Simulation summary

Measurements on Al (Fm-3m) find a shear modulus of 26 GPa (typical value), a Young's modulus of 70 GPa (fcc), a C11 of 108 GPa (fcc, single crystal, 298 K) and a C12 of 60.7 GPa (fcc, single crystal).
Task: estimate the DFT (PBEsol) result for alpha-Al.
Answer: density of states within about 0.2 eV of the Fermi level 0.408 states/eV per atom, mean Fermi velocity 14.30 10⁵ m/s, shear modulus (Hill average) 30.54 GPa, Young's modulus (Hill average) 81.59 GPa, elastic constant C11 117.5 GPa and elastic constant C12 65.52 GPa